Calculated properties

CsRbNi2Cl6 (P-6m2)
functional: DFT (r2SCAN)
mean atomic volume: 26.0 Å^3/atom

GeSiO4 (C2, monoclinic), v_Si^{×}, supercell of 36 atoms
functional: r²SCAN+D3(BJ)
calculated width of the largest electronic gap close to EF: 1.928 eV
calculated HOMO-LUMO energy gap ΔEHL: 1.301 eV

Al2TaNbO8 (Cm, monoclinic)
functional: DFT-LDA
formation energy from the elements: -3.29 eV atom⁻¹

ScS, (001) film, about 8 Å thick, with Y for the outermost Sc
functional: DFT (PBE)
remark: doubtful
density of states within about 0.2 eV of the Fermi energy: 0.298 states/eV per atom

PbSnSSe (R3m, rhombohedral)
functional: PBE0@PBE
calculated width of the largest electronic gap close to EF: 1.116 eV
calculated HOMO-LUMO energy gap ΔEHL: 1.116 eV

Pd, (111) surface, thickness t = 20.1 Å
functional: EAM (force field)
γ_surf: 1.22 J m-2
experimental value: Pd (fcc, Fm-3m): mean surface energy 2.1 J/m²

Sc2O3 (P-3m1), (0001) surface, 5.6 Å film
functional: DFT (PBEsol)
valence band maximum below the vacuum level: 7.10 eV

TiMoCo (Ima2, orthorhombic), (010) surface, thickness t = 5.8 Å
functional: DFT-LDA
density of states within about 0.2 eV of the Fermi energy: 1.541 states/eV per atom

Na2CdPb (F-43m, cubic), (110) surface, thickness t = 8.0 Å
functional: DFT (r2SCAN)
remark: doubtful: it includes the strain energy of another functional's geometry
γ_surf: 0.43 J m-2

CaCdPb (P-62m, hexagonal), (10-10) surface, thickness t = 13.3 Å
functional: DFT (PBE)
vacuum work function: 2.66 eV

KMgSb (P4/nmm), (100) surface, 19.4 Å film
functional: r²SCAN+rVV10
calculated energy band gap: 1.43 eV

ScAg, thin (110)-oriented layer, thickness ≈ 10 Å, La substituted for the outermost Sc
functional: DFT (PBE)
vacuum work function: 2.59 eV